First-principles data

Crystal; Symmetry; Theory; Result
NaRbSiO3; Cmce, no. 64; a symmetry test for piezoelectricity; "maximum piezoelectric energy-harvesting FOM (e31,f)²/(ε_0ε_r) 0.0 GPa; hydrostatic charge constant (dh) 0.0 pC/N; max. piezoelectric shear coefficient d_shear 0.0 pC/N; highest piezoelectric coupling k² for thickness-shear vibration 0.0 %"
ordered Zr0.5Ti0.5O2; P2/c, no. 13; a symmetry test for piezoelectricity; "maximum piezoelectric energy-harvesting FOM (e31,f)²/(ε_0ε_r) 0.0 GPa; hydrostatic charge constant (dh) 0.0 pC/N; max. piezoelectric shear coefficient d_shear 0.0 pC/N; highest piezoelectric coupling k² for thickness-shear vibration 0.0 %"
AlNa2BS4; C2/c, no. 15; a symmetry test for piezoelectricity; "maximum piezoelectric energy-harvesting FOM (e31,f)²/(ε_0ε_r) 0.0 GPa; hydrostatic charge constant (dh) 0.0 pC/N; max. piezoelectric shear coefficient d_shear 0.0 pC/N; highest piezoelectric coupling k² for thickness-shear vibration 0.0 %"
Sr2H3Br; P-3m1, no. 164; a symmetry test for piezoelectricity; "maximum piezoelectric energy-harvesting FOM (e31,f)²/(ε_0ε_r) 0.0 GPa; hydrostatic charge constant (dh) 0.0 pC/N; max. piezoelectric shear coefficient d_shear 0.0 pC/N; highest piezoelectric coupling k² for thickness-shear vibration 0.0 %"
Na5Li3Nb8O24; R-3; a symmetry test for piezoelectricity; "maximum piezoelectric energy-harvesting FOM (e31,f)²/(ε_0ε_r) 0.0 GPa; hydrostatic charge constant (dh) 0.0 pC/N; max. piezoelectric shear coefficient d_shear 0.0 pC/N; highest piezoelectric coupling k² for thickness-shear vibration 0.0 %"
In8LuP9S36; I-4, no. 82; r²SCAN+rVV10; maximum piezoelectric energy-harvesting FOM (e31,f)²/(ε_0ε_r) 2.4 GPa